Computed values

Crystal & Space group & Case & Theory & Remark & Result & observed \\
\hline
IrSiTe & P21/c & - & PET-MAD-S 1.6 (machine-learned potential) & - & isotropic shear modulus μ (Hill approximation) 91.76 GPa; Young's modulus (Voigt–Reuss–Hill average) 224.7 GPa; ν$_{H}$ 0.224; longitudinal sound velocity v$_{l}$ (polycrystalline) 5.104 km s⁻¹; transverse sound velocity v$_{t}$ of the polycrystalline aggregate 3.043 km s⁻¹; θ$_{D}$ from the mean sound velocity 373.0 K & - \\
Zr$_{2}$PdN & R$\bar{3}$m & - & PET-OMat-S (machine-learned potential) & - & isotropic shear modulus μ (Hill approximation) 47.11 GPa; Young's modulus (Voigt–Reuss–Hill average) 128.2 GPa; C$_{11}$ 237.7 GPa; C$_{12}$ 91.86 GPa; C$_{13}$ 115.5 GPa; C$_{33}$ 260.4 GPa & - \\
Ba$_{3}$Ti$_{2}$Se$_{6}$ & I4/mmm & - & MACE-MPA-0 (machine-learned potential) & - & isotropic shear modulus μ (Hill approximation) 18.98 GPa; Young's modulus (Voigt–Reuss–Hill average) 48.94 GPa; C$_{11}$ 64.50 GPa; C$_{12}$ 31.46 GPa; C$_{13}$ 21.62 GPa; C$_{33}$ 69.81 GPa & - \\
YOs2Al2B & P4/mmm & - & PET-OMat-S (machine-learned potential) & - & isotropic shear modulus μ (Hill approximation) 94.21 GPa; Young's modulus (Voigt–Reuss–Hill average) 235.2 GPa; C$_{11}$ 390.1 GPa; C$_{12}$ 75.57 GPa; C$_{13}$ 56.81 GPa; C$_{33}$ 267.7 GPa & - \\
bismuth oxyselenide & I4/mmm & external pressure of 2.5 GPa & DFT-r2SCAN & - & isotropic shear modulus μ (Hill approximation) 35.10 GPa; Young's modulus (Voigt–Reuss–Hill average) 94.13 GPa; C$_{11}$ 182.0 GPa; C$_{12}$ 87.82 GPa; C$_{13}$ 55.15 GPa & Bi2O2Se (I4/mmm) at ambient pressure: Young's modulus = 59.9 GPa \\
Ag2ZnGeSe2Te2 & C2 & - & DFT-PBEsol & - & isotropic shear modulus μ (Hill approximation) 16.03 GPa; Young's modulus (Voigt–Reuss–Hill average) 43.64 GPa; ν$_{H}$ 0.361; longitudinal sound velocity v$_{l}$ (polycrystalline) 3.523 km s⁻¹; transverse sound velocity v$_{t}$ of the polycrystalline aggregate 1.644 km s⁻¹; θ$_{D}$ from the mean sound velocity 184.1 K & - \\
Cu2CdPbS2Se2 & C2 & - & PET-OMAD-S (machine-learned potential) & - & isotropic shear modulus μ (Hill approximation) 18.17 GPa; Young's modulus (Voigt–Reuss–Hill average) 49.50 GPa; ν$_{H}$ 0.362; longitudinal sound velocity v$_{l}$ (polycrystalline) 3.735 km s⁻¹; transverse sound velocity v$_{t}$ of the polycrystalline aggregate 1.737 km s⁻¹; θ$_{D}$ from the mean sound velocity 204.7 K & - \\
titanium orthosilicate & Pnc2 & - & SevenNet-0+D3(BJ) (machine-learned potential) & - & isotropic shear modulus μ (Hill approximation) 108.0 GPa; Young's modulus (Voigt–Reuss–Hill average) 284.4 GPa; ν$_{H}$ 0.317; longitudinal sound velocity v$_{l}$ (polycrystalline) 9.656 km s⁻¹; transverse sound velocity v$_{t}$ of the polycrystalline aggregate 4.998 km s⁻¹; θ$_{D}$ from the mean sound velocity 801.9 K & - \\
Ta$_{2}$W$_{3}$CN$_{4}$ & P$\bar{6}$m2 & - & PET-OMat-S (machine-learned potential) & - & isotropic shear modulus μ (Hill approximation) 146.1 GPa; Young's modulus (Voigt–Reuss–Hill average) 382.6 GPa; C$_{11}$ 580.0 GPa; C$_{12}$ 187.8 GPa; C$_{13}$ 222.2 GPa; C$_{33}$ 594.9 GPa & - \\
Ir$_{3}$Ni$_{2}$ & C2/m & - & PET-OMat-S (machine-learned potential) & - & isotropic shear modulus μ (Hill approximation) 133.6 GPa; Young's modulus (Voigt–Reuss–Hill average) 344.5 GPa; ν$_{H}$ 0.289; longitudinal sound velocity v$_{l}$ (polycrystalline) 5.060 km s⁻¹; transverse sound velocity v$_{t}$ of the polycrystalline aggregate 2.757 km s⁻¹; θ$_{D}$ from the mean sound velocity 388.3 K & - \\
Li$_{2}$ReBr$_{5}$Cl & P1 & - & rVV10 & not the ground state & isotropic shear modulus μ (Hill approximation) 10.38 GPa; Young's modulus (Voigt–Reuss–Hill average) 26.44 GPa; ω$_{max}$(Γ) of the simulation cell 283.3 cm-1; highest spin moment of any atom 2.023 μ_B; enthalpy of mixing ΔH$_{mix}$ from the R$\bar{3}$ end members Li$_{2}$ReCl$_{6}$ and Li$_{2}$ReBr$_{6}$ 2.417 meV per atom; ν$_{H}$ 0.273 & - \\
Y$_{4}$AgAl$_{3}$ & Pmmm & - & PET-OMAD-S (machine-learned potential) & - & isotropic shear modulus μ (Hill approximation) 21.15 GPa; Young's modulus (Voigt–Reuss–Hill average) 56.93 GPa; ν$_{H}$ 0.346; longitudinal sound velocity v$_{l}$ (polycrystalline) 4.264 km s⁻¹; transverse sound velocity v$_{t}$ of the polycrystalline aggregate 2.068 km s⁻¹; θ$_{D}$ from the mean sound velocity 243.8 K & - \\